amorphous InGaZnO4 of low density (4.75 g/cm³), In atom (neighbours O at 2.04, 2.10, 2.14, 2.16 and 2.20 Å; nearest metal In at 3.15 Å; 4.57 Å from the defect) at an O vacancy holding two H (charge +1; as H2; the missing O was bonded to 2 In, 1 Ga and 1 Zn; nearest metals Zn at 2.2 Å, Ga at 2.3 Å, In at 2.6 Å, In at 2.6 Å and Ga at 3.2 Å) by HSE06 on r2SCAN geometries (remark: a learned potential made the glass; this form is never the stable one in HSE06) → s contribution to the local spin moment in the PAW sphere 0.001 electrons, p component of the local spin magnetization in the PAW sphere 0.001 electrons, nd↑ − nd↓ in the atom's PAW sphere 0.000 electrons
amorphous In-Ga-O with In:Ga = 1:1, O atom (neighbours Ga at 1.89 Å (which has 4 O), Ga at 1.95 Å (4 O), Ga at 2.00 Å (5 O); 2.4 Å from the defect) at an O vacancy holding two H (charge +1; as H2; the missing O was bonded to 3 Ga; nearest metals Ga at 1.8 Å, Ga at 2.2 Å, Ga at 2.3 Å, Ga at 3.3 Å and In at 3.4 Å) by LAK on r2SCAN geometries (remark: a learned potential made the glass; it may ionize in a larger cell; this form is never the stable one in HSE06) → s contribution to the local spin moment in the PAW sphere 0.006 electrons, p component of the local spin magnetization in the PAW sphere 0.032 electrons